Within PBEsol ΔSCF on r2SCAN+rVV10 geometries, a C atom (in C8H25N4Sn; bonded to 3 H and N; 1.8 Å above the adsorbate-free surface's top heavy atom; one of 2 alike) of reacted Sn(NMe2)4 (turned into C8H25N4Sn (with H from the slab, on Hf and N)) on aminated monoclinic HfO2(001), with 3.8 bridging NH2 and 3.8 bridging OH per nm² (coverage 0.95 per nm²) (remark: not checked against measurements; the surface is metastable, as it has a lower form; other products may be lower) is found to have a C 1s core-level shift (CLS) referenced to C with 3 H and one N as bonded neighbors in the isolated Sn(NMe2)4 molecule of -0.64 eV.
A C atom (in C5H5Co; bonded to H, 2 C and Co; one of 5 alike) of the adsorbed product of the step O-H* + CoCp2 → O-Co(C5H5)* + CpH on hydroxylated alpha-phase Al2O3 (0001) with 15.3 × 10¹⁴ bridging OH groups per cm² (coverage 0.73 × 10¹⁴ cm⁻²) was studied in r2SCAN ΔSCF on r2SCAN+rVV10 geometries (remark: not checked against measurements; the program warned about the relaxation's electronic state; the product may have lower forms), where its C 1s binding energy shift relative to C bonded to 4 H in gas-phase CH4 equals -2.46 eV, its C 1s binding-energy shift excluding final-state relaxation, relative to C coordinated to 4 H in gaseous CH4 equals -0.14 eV and its screening contribution to the C 1s binding energy shift with respect to C bound to 4 H atoms in gaseous CH4 equals -2.32 eV.